## monoclinic CoRu₅Sn₆ (space group C2/m)
HSE06 results
formation energy: -0.19 eV/atom

## orthorhombic V₄WCr₃N₄ (space group Amm2)
PBEsol results
lowest optical phonon at the zone centre (negative if imaginary): 143.1 cm⁻¹

## tetragonal Sr₂PtAuGa₁₂ (space group I4/mmm), lattice fixed to that of Sr₂PtAuAl₁₂
HSE03 results
density of states within about 0.4 eV of the Fermi level: 0.261 states/eV per atom

## hexagonal niobium diselenide (space group P6₃mc)
HSE06+D3(BJ) results
density of states within about 0.4 eV of the Fermi level: 0.613 states/eV per atom

## orthorhombic WTeO₆ (space group Cmmm)
r²SCAN results
volume: 14.6 Å³/atom

## triclinic C₆H₁₂N₂PdS₄ (space group P1̄), at 6 GPa
rVV10 results
remark: doubtful
electron effective mass: 2.21 m_e

## monoclinic GeFBr (space group C2/m)
TASK results
remark: doubtful
electron effective mass: 0.70 m_e

## tetragonal BeZn₃Te₄ (space group P4̄m2)
PBEsol results
formation energy: -0.37 eV/atom

## hexagonal Hf₃V₃GeSi₂ (space group P6̄2m)
LDA results
volume: 15.4 Å³/atom

## Na2Mg2AsP (space group P-4m2), on the lattice of Na2Cd2AsP
HSEsol results
calculated band gap: 1.80 eV

## tetragonal Zr₂O (space group P4₂/mnm)
HSE06 results
density of states within about 0.2 eV of the Fermi level: 0.362 states/eV per atom

## triclinic Zr₃CrSi₄C₈ (space group P1)
PBEsol results
volume: 12.0 Å³/atom

## tetragonal YFeIrSi₂ (space group I4̄m2), +2% equibiaxial strain in (001)
optB88-vdW results
calculated band gap: 0.00 eV

## trigonal NiTe₂O₆F₂ (space group P3̄)
r²SCAN+rVV10 results
formation energy: -1.16 eV/atom

## cubic FeNi₃S₄ (space group P4̄3m)
PBEsol results
remark: without LO-TO splitting
highest zone-center phonon: 406 cm-1

## Bi2Si2O7 (space group C2/m), +0.5% biaxial strain in the (001) plane
HSE06 results
calculated band gap: 3.45 eV